1. TaKRb2O8 [I-42m]: DFT (PBEsol) theoretical largest eigenvalue gap in the neighborhood of the Fermi level 3.213 eV, theoretical E_LUMO − E_HOMO 3.213 eV
2. ordered Hf0.75Zr0.25O2 [I-42m], neutral zirconium-on-hafnium antisite defect (4-fold site), 24 atoms/cell: HSE06 hybrid DFT theoretical largest eigenvalue gap in the neighborhood of the Fermi level 6.040 eV, theoretical E_LUMO − E_HOMO 6.040 eV